{"compound": "a Si dangling bond (backed by two O and one Si) near the interface of SiO2 on Si(111)", "system": "1.4 Å into the amorphous SiO2 from interface 1, total charge 0, reaction: Si-H + HF → Si-F + H2", "method": "HISS", "remark": "one path at one site in one model; an end point may not be fully relaxed; the products have a lower arrangement; not checked against measurements", "energy of the final state relative to the neutral passivated site alone and HF in the gas [eV]": -0.91}